Calculated properties

According to r2SCAN, Sr2AgAu6Ge in C2/m has an average imaginary part of the interband relative permittivity (800–2500 nm) of 38.

According to r2SCAN shifted to the HSE06 gap, LiAcOBr2 in P4/nmm has a n∞ of 1.89, an optical dielectric constant of 3.59, a real part of the complex refractive index at 589 nm of 1.93, a long-wavelength Δn of 0.022, a birefringence Δn at 589 nm of 0.023 and a constringence of 39.

At the r2SCAN+U level, TaTi₂O₆ in #12 shows a hull distance of 48 meV/atom, a mass per unit volume of 6.42 g/cm³ and a formation energy E_f calculated with spin–orbit coupling (SOC) of -3.210 eV/atom.

According to r2SCAN, Ga₄Sc₃ in #139 has a formation energy of -0.61 eV/atom.